Computed values

monoclinic Al2FeLiO6 (010) in C2/m, 16.8 Å slab
functional: HISS
remark: not the ground state
valence band maximum below the vacuum level: 7.9 eV